hybrid DFT (HSE06) predicts that interstitial Ni (Ni_i) in monoclinic hafnium oxide (charge +1, spin 1/2, about Ci symmetry, nucleus: Hf with 7 O at 2.08 to 2.24 Å and 1 Ni at 2.48 Å, 2.48 Å from the atom with the most spin, mean of 2 alike) (remark: hardly checked against measurements for such a metal; the isotropic part lacks core polarization) has a principal ¹⁷⁷Hf hyperfine value (smallest in size) of -8.01 MHz, a principal ¹⁷⁷Hf hyperfine value (middle in size) of -8.24 MHz and a principal ¹⁷⁷Hf hyperfine value (largest in size) of -10.2 MHz.